First-principles data

An O atom (bonded to 1 In and 2 Ga; 3.97 Å from the defect) at interstitial H (charge -1; as a hydroxyl; nearest metals Zn at 2.6 Å, In at 2.8 Å, In at 2.8 Å, Zn at 2.9 Å and Zn at 3.1 Å) in low-density a-InGaZnO₄ model with ρ = 4.75 g·cm⁻³ was studied in r²SCAN (remark: such values missed their lab check; a learned potential made the glass; it may ionize in a larger cell; metals trap two of the electrons, and in HSE06 such forms are almost never as stable as charge +1), where its quadrupole coupling C_Q of ¹⁷O equals 5.35 MHz and its field-gradient asymmetry η equals 0.60.